Computed values

Ge3 Pd1 Y2 (P6/mmm)
functional: DFT (r2SCAN)
electrons per atom (filled shells, Ge 4p): 3.0
band centre from the Fermi level (filled shells, Ge 4p): -3.63 eV

arsenic pentasulfide (As2S5) (C2/c)
functional: r2SCAN+rVV10
electron effective mass: 1.20 electron masses

Fe17 In1 O24 (Imm2)
functional: r2SCAN+U
electrons per atom (filled shells, O 2p): 5.2
band centre from the valence band top (filled shells, O 2p): -4.55 eV

Ca2 O6 Rh1 Zn1 (P2_1/c)
functional: DFT (r2SCAN)
elastic constant (C46): 2.0 GPa

C28H26N4O4 (P-1)
functional: r2SCAN+rVV10 shifted to the HSE06 gap
calculated onset above band gap: 0.01 eV
onset of direct absorption at 10 per μm: 3.32 eV
direct absorption at 589 nm: 0.00 per μm
efficiency of an ideal solar cell 0.5 μm thick by direct absorption: 2.2 %

Ba2 Hf1 O6 Pd1 (Fm-3m)
functional: DFT (r2SCAN)
formation energy: -2.63 eV per atom

Ag2 Pd5 (R-3m)
functional: DFT (r2SCAN)
formation energy: 0.03 eV per atom

B4 Dy1 Rh4 (P4_2/nmc)
functional: DFT (r2SCAN)
states at the Fermi level per eV per atom of its element (Dy 5d): 0.57
states at the Fermi level per eV per atom of its element (Rh 4d): 0.56
states at the Fermi level per eV per atom of its element (B 2p): 0.27